Computed values

Task: estimate the r2SCAN+rVV10 result for a B atom (in BCl2; bonded to 2 Cl, and to N of the surface) of reacted BCl3 (split into BCl2 (on N) and Cl (on Ga)) on bare GaN(10-10) surface (adsorbed at a surface density of 1.01 × 10¹⁴ per cm²) (remark: other products may be lower).
Answer: B-Cl bond distance 1.79 Å, B–N bond length to the surface 1.40 Å and height h above the top non-H atom of the adsorbate-free slab 1.4 Å

Task: estimate the r2SCAN+rVV10 result for a B atom (in BCl; bonded to Cl, and to 4 Mo of the surface) of reacted BCl3 (split into BCl (on Mo) and 2 × Cl (on Mo)) on pristine Mo(110) (adsorbed at a surface density of 0.89 × 10¹⁴ per cm²) (remark: other products may be lower).
Answer: B-Cl bond distance 1.77 Å, length of the shortest bond from boron to surface molybdenum 2.19 Å, maximum bond length r_max(B–Mo_surf) 2.58 Å and height h above the top non-H atom of the adsorbate-free slab 1.5 Å